{"formula": "hydrogen-terminated Si0.5Ge0.5 (100)-(2×1) with singly capped dimer atoms, modified by adding 3.3 × 10¹⁴ cm⁻² of HCl", "case": "recoil ejection of SiHCl from the surface, kick along the outward normal to the group SiHCl as a whole, which has 2 Si-Ge bonds to the surface and whose Si lies 3.49 Å below the highest atom, 1.22 nm² cell at 0 K, one trajectory after a recoil of 5.953 eV", "xc": "r2SCAN molecular dynamics", "strongest force attracting the SiHCl species back towards the surface [eV/Å]": 3.98, "outward normal displacement Δz of SiHCl at the force maximum [Å]": 1.02, "SiHCl desorption angle, measured from the normal as it comes clear [deg]": 25, "translational kinetic energy of SiHCl parallel to the surface at the moment of escape [eV]": 0.07, "internal kinetic energy of SiHCl at the moment of escape [eV]": 0.39, "kinetic energy E_k of the slab as the SiHCl comes free of the surface [eV]": 1.21}